According to HSE06, a Si atom (bonded to 1 O at 1.66 Å and 3 Si at 2.34 to 2.46 Å; 2.9 Å from the defect's centre; 2.0 Å into the Si from the interface) at interstitial H (charge 0; spin moment 1 μB; 0.1 Å into the Si from the interface) in a stack of SiO2 on Si(001) (model 2) (remark: one small model of the interface) has a net charge on Si from ground-state IAO population analysis of 0.60 e.